Calculated properties

[DFT-r2SCAN] Pt3Sn2 intermetallic (P63/mmc): bulk modulus B = 145 GPa
[DFT-r2SCAN] Ta6Ga5 intermetallic (P63/mmc): bulk modulus B = 176 GPa
[DFT-r2SCAN] Sc3CoRu2 intermetallic (Cmmm): bulk modulus B = 130 GPa
[r²SCAN+rVV10] MgGeBr4 (P2/m): bulk modulus B = 20 GPa
[DFT-r2SCAN] RhGe32Si31 (P-43m): bulk modulus B = 84 GPa
[DFT-r2SCAN] ZrCo4Ga3 (R-3m): bulk modulus B = 161 GPa
[DFT-r2SCAN] nickel nitride Ni2N (P4/mmm): bulk modulus B = 248 GPa
[DFT-r2SCAN] FeSi15(CN2)8N16 (P1): bulk modulus B = 84 GPa